According to DFT (r2SCAN), In on the Zn site (In_{Zn}) in intermetallic La₄Ag₃Zn (P4/mmm) (site fraction 1/4) has a substitutional energy of -0.6 eV.
According to hybrid DFT (HSE06), GeSi₂(110) surface (I4₁/amd) (12.4 Å thick hydrogen-passivated film) has a calculated minimum direct energy gap of 1.677 eV.
At the HISS level, a neutral Pb-on-Sn antisite (next to 6 S) in Pb3SnS3Se (Cm) (48-atom cell) shows a calculated largest eigenvalue gap in the neighborhood of the Fermi level of 0.478 eV and a calculated energy of the lowest unoccupied state relative to the highest occupied state of 0.478 eV.
According to r2SCAN-L, ordered Ba₀.₅Sr₀.₅RuO₃ (I4̄2m) has an electronic density of states near the Fermi level (within about 0.4 eV) of 0.373 states/eV per atom, a spin polarization P close to the Fermi level of -47.10 % and a maximum atom-resolved spin moment of 1.367 μB.